compound, system, method, remark, result
bare tungsten(110), "methoxo(methyl)bis(methylcyclopentadienyl)hafnium adsorbed, A = 1.13 nm², P = 10 Pa", transition-state theory on optB88-vdW//r²SCAN+rVV10, not checked against measurements; crowded by its periodic images; the adsorbed molecule has a nearly broken bond, "log10 θ_mol,eq (fractional, non-reactive) at 250 °C 0.0"
amorphous SiO2 film surface with an areal OH density of 4.1/nm², "tricarbonyl(cycloheptatriene)molybdenum adsorbed on a full inhibitor layer of (dimethylamino)trimethylsilane (bound by SiMe3(NMe2) + H* → SiC3H9* + C2H7N; 2.8 per nm²), A = 1.45 nm², P = 10 Pa", transition-state theory on optB88-vdW//r²SCAN+rVV10, not checked against measurements; one patch of a glass that a learned potential made; the slab has a lower form; with estimated vibrations, "log10 θ_mol,eq (fractional, non-reactive) at 250 °C -6.9"
"TiN(111), with a full layer of O in the places of the next N, and H on one O in three", "MoO2Cl2 adsorbed, 0.93 nm² cell, gas at 10 Pa", transition-state theory on rev-vdW-DF2//r²SCAN+rVV10, not checked against measurements; crowded by its periodic images; the adsorbed molecule is an ion, "log10 θ_mol,eq (fractional, non-reactive) at 250 °C -3.8"
bare ruthenium(0001), "tricarbonyl(trimethylenemethane)ruthenium adsorbed on a full inhibitor layer of acetic acid (bound by AcOH → C2H3O2* + ½ H2; 7.6 per nm²), A = 1.57 nm², P = 10 Pa", transition-state theory on optB88-vdW//r²SCAN+rVV10, not checked against measurements; with estimated vibrations, "log10 θ_mol,eq (fractional, non-reactive) at 250 °C -9.8"
amorphous Al2O3 film surface with an areal OH density of 7.2/nm², "Mo(CO)6 adsorbed on a full inhibitor layer of aniline (bound by aniline + OH* → C6H6N* + H2O; 4.5 per nm²), A = 1.11 nm², P = 10 Pa", transition-state theory on optB88-vdW//r²SCAN+rVV10, not checked against measurements; one patch of a glass that a learned potential made; the slab has a lower form; with estimated vibrations, "log10 θ_mol,eq (fractional, non-reactive) at 250 °C -8.9"
non-crystalline Si3N4 with 4.3 surface NH2 and 4.3 surface NH per square nanometer, "MoO2Cl2 adsorbed on a full inhibitor layer of benzenethiol (bound by PhSH + NH2* → C6H5S* + NH3; 3.4 per nm²), less one molecule per cell,, A = 1.16 nm², P = 10 Pa", transition-state theory on ωB97M-V//r²SCAN+rVV10, not checked against measurements; one patch of a glass that a learned potential made; the slab has a lower form; with estimated vibrations, "log10 θ_mol,eq (fractional, non-reactive) at 400 °C -5.3"
amorphous HfO2 film surface with an areal OH density of 6.7/nm², "tetrakis(tert-butoxo)hafnium adsorbed on a full inhibitor layer of (dimethylamino)trimethylsilane (bound by SiMe3(NMe2) + H* → SiC3H9* + C2H7N; 2.5 per nm²), less one molecule per cell,, A = 1.19 nm², P = 10 Pa", transition-state theory on rev-vdW-DF2//r²SCAN+rVV10, not checked against measurements; crowded by its periodic images; one patch of a glass that a learned potential made; with estimated vibrations, "log10 θ_mol,eq (fractional, non-reactive) at 250 °C -7.3"